formula	symmetry	case	functional	remark	result
MgRb3H5	I4/mcm, No. 140	magnesium-site antimony, 1 out of 4	WC	-	calculated energy gap between occupied and unoccupied states 0.503 eV
Heusler SnNi2Zr(110) slab	-	4.4-Å-thick slab	DFT (r2SCAN)	-	mean NN distance 2.555 Å; separation of the film's two opposite outermost atomic planes 2.505 Å; minimum atomic pair distance r_min 2.530 Å
OsLi4H6	R-3c, No. 167	osmium-site rhenium, 1 out of 4	DFT (r2SCAN)	-	unit cell dimension a 8.188 Å; c lattice constant 10.06 Å; ⟨d⟩ from the doped site to its 6 NNs 1.771 Å; volume change per atom -0.523 %
monoclinic WZnO4	-	zinc-site ruthenium, 1 out of 4	r2SCAN0	doubtful	calculated largest spacing between adjacent energy levels near the Fermi level 2.973 eV
Cs8SeCl5Br2	P2/m	far pair	r2SCAN+D3(BJ)-ATM	-	M_tot per cell 2 μB; maximum local spin moment 0.874 μB
TaHfSi(001) slab	I4/mmm, No. 139	21.7-Å-thick slab	hybrid DFT (HSE06)	-	vacuum work function 3.2 eV
Ga3InSe4	Cm, No. 8	atomically thin sheet, 1-layer	rVV10	-	CBM effective mass 0.15 m0
Ag2SiSe3(100) slab	Cmc21, No. 36	18.0-Å-thick slab	HISS	-	calculated E_gap 2.4 eV
Au8ZnAl2	P-1	(001) surface, 13.2 Å film	hybrid DFT (HSE06)	-	calculated E_gap 0.0 eV
Ag2RuFeO8	I-4, No. 82	-	DFT (r2SCAN)	-	calculated density 5.678 g/cm3; mean NN distance 1.813 Å; unit cell dimension a 5.059 Å; c lattice constant 11.44 Å; mean nearest-neighbour (NN) distance of iron for a coordination number of 4 1.662 Å
La6CaTe8	I4/mmm, No. 139	neutral calcium self-interstitial, periodic cell with 30 atoms	DFT (r2SCAN)	-	N(E) within ~0.4 eV of E_F 0.526 states/eV per atom
W2SSe3	Imm2	neutral W interstitial, 24-atom cell, from the pure elements	MACE-MPA-0 (machine-learned potential)	doubtful: it includes the strain energy of another functional's geometry	formation energy E_f 3.6 eV
Cu8Ag(0001) slab	R-3, No. 148	18.8-Å-thick slab	SOGGA	-	vacuum work function 4.8 eV
Al3NiRh2(110) slab	P4/mmm, No. 123	6.3-Å-thick slab	DFT (r2SCAN)	-	N(E) within ~0.2 eV of E_F 0.377 states/eV per atom
NiTa	P4/mmm, No. 123	neutral tantalum-site vacancy, periodic cell with 32 atoms	hybrid DFT (HSE06)	-	N(E) within ~0.4 eV of E_F 0.719 states/eV per atom
PbCuY	P63mc, No. 186	-	DFT (PBEsol)	-	calculated E_gap 0.0 eV